First-principles data

Q: What does r2SCAN give for Ti2Hg4Te3S (P-3m1, #164) (remark: with spin-orbit coupling)?
A: The decomposition energy ΔEd (compound minus competing phases) is 90 meV atom⁻¹.

Q: What does HSE06 give for LiKO (P4/nmm, #129)?
A: The decomposition energy ΔEd (compound minus competing phases) is 29 meV atom⁻¹.